Computed values

According to rev-vdW-DF2//r2SCAN+rVV10, the etch step *Hf + *OH + HF(g) + NH3(g) → *Hf-F + H2O(g) + NH3(g) (HF turning OH into H2O, with NH3 as the proton's relay) on hydroxylated monoclinic HfO2(-111), with 2.3 terminal OH, 2.3 bridging OH and 2.3 H2O per nm² (1.31 nm² cell) (remark: not checked against measurements; a higher saddle may lie on the way; the product is barely a minimum; the saddle covers only a later part of the step; the saddle covers only part of the step) has a barrier for the reverse step, starting from the adsorbed products of 0.01 eV.
According to HSE, a •N=Si2 center near the Si3N4 interface with polar Al0.25Ga0.75N surfaces (3.3 Å into the amorphous Si3N4 from interface 2, the N face, (000-1), of Al0.25Ga0.75N against Si3N4, total charge 0, reaction: N• + H2 → N-H + H) (remark: one path at one site in one model; the released atom ends up bonded, not free; an end point may not be fully relaxed; more than one step, with one saddle converged; the path dips below its end; not checked against measurements) has a reverse reaction barrier of 1.93 eV.
At the rev-vdW-DF2//r2SCAN+rVV10 level, the etch step (*Ge)(*Si)(*SiH)SiF + HF(g) + H2O(g) → (*Si)(*SiH)SiF2 + *GeH + H2O(g) (HF breaking the Si-Ge back bond, with H2O as the proton's relay; Ge in place of one of the site's Si neighbours) on Si(100)-(2×1) passivated with one H per dimer atom (two per dimer) (1.18 nm² supercell) (remark: r2SCAN+rVV10 missed its lab check on barriers; a higher saddle may lie on the way; the saddle covers only a later part of the step; the saddle covers only part of the step) shows a barrier for the reverse step, starting from the adsorbed products of 1.15 eV.
According to HSE, a N3≡Ga• dangling bond near the Al2O3/Al0.25Ga0.75N(0001) interface (0.9 Å into the Al0.25Ga0.75N from interface 1, the Ga face, (0001), of Al0.25Ga0.75N against Al2O3, total charge 0, reaction: Ga• + H2 → Ga-H + H) (remark: one path at one site in one model; the end was held apart, and is no minimum; not checked against measurements) has a reverse reaction barrier of 0.08 eV and an energy change of the reaction (products minus reactants) of 0.59 eV.
At the HSE06-D3(BJ)//r2SCAN+rVV10 level, the reaction O-AlMe2* → O-Al(CH2)* + CH4 (hydrogen transfer between ligands; following O-H* + AlMe3 → O-AlMe2* + CH4; the grafted Al is bonded to one O and one OH of the surface) on α-cristobalite SiO2(101) terminated by 4.9 non-geminal single silanol groups per nm² (1.63 nm² supercell) (remark: not checked against measurements; a lower path may exist; other bonds change too) shows a ΔE‡_rev (adsorbed products) of 4.11 eV.
At the r²SCAN level, regular O atom near the a-HfO2/a-In3GaZn2O8 interface (4.0 Å into the amorphous In3GaZn2O8 from interface 1, total charge +1, reaction: O-H → H on another O, sought towards the channel's middle) (remark: one path at one site in one model; the products have a lower arrangement; not checked against measurements) shows a reverse reaction barrier of 0.44 eV and an energy change of the reaction (products minus reactants) of -0.22 eV.
According to RPBE, missing O atom near the interface of an Al2O3 film on GaN(0001) (1.1 Å into the amorphous Al2O3 from interface 2, the N face, (000-1), of GaN against Al2O3, total charge 0, reaction: among the atoms of the O vacancy + H2, a step that breaks O-Al, Al-O, Al-Al, Al-H and O-H and forms Al-O, Al-H, Al-H, Al-O, Al-H, Al-O and Al-H) (remark: one path at one site in one model; a more direct path may be much lower; not checked against measurements) has a reverse reaction barrier of 2.17 eV.
According to HISS, missing O atom near the interface of amorphous SiO2 with amorphous InGaZnO4 (0.1 Å into the amorphous SiO2 from interface 2, total charge +2, reaction: H in the O vacancy + H on a nearby anion → the vacancy + H2) (remark: one path at one site in one model; the end was held apart, and is no minimum; a doubtful saddle; no saddle lies above both ends; not checked against measurements) has a reverse reaction barrier of 0.00 eV.
According to HISS, an unsaturated Si bond (backing atoms Ge, Ge, O) in the vicinity of the boundary between HfO2/SiO2 and Si0.75Ge0.25(001) constrained to the Si in-plane lattice parameter (0.4 Å into the Si0.75Ge0.25 from interface 4, the lower (001) face of Si0.75Ge0.25 against SiO2, total charge +1, reaction: Si-H + H on an anion → bare Si + H2) (remark: one path at one site in one model; the same calculation in HSE06 missed its lab check) has a reverse reaction barrier of 0.69 eV.
At the r²SCAN level, a regular O atom near the interface of amorphous HfO2 on amorphous In2O3 (1.7 Å into the amorphous HfO2 from interface 2, total charge +1, reaction: O-H → H on another O, sought towards the channel's middle) (remark: one path at one site in one model; the products have a lower arrangement; not checked against measurements) shows a reverse reaction barrier of 0.04 eV and an energy change of the reaction (products minus reactants) of 0.08 eV.
At the LC-ωPBE level, a near-interface Si dangling bond with three Si back-bonds at Al2O3/Si(001) (0.9 Å into the Si from interface 1, the upper (001) face of Si against Al2O3, total charge 0, reaction: Si• + HF → Si-F + H) (remark: one path at one site in one model; the released atom ends up bonded, not free; more than one step, with one saddle converged; not checked against measurements) shows a reverse reaction barrier of 0.63 eV.
According to r²SCAN, missing O atom near the interface of amorphous Al2O3 with amorphous In3GaZn2O8 (2.6 Å into the amorphous In3GaZn2O8 from interface 1, total charge 0, reaction: the O vacancy + H2 → 2 H on its cations) (remark: one path at one site in one model; not checked against measurements) has a reverse reaction barrier of 0.91 eV.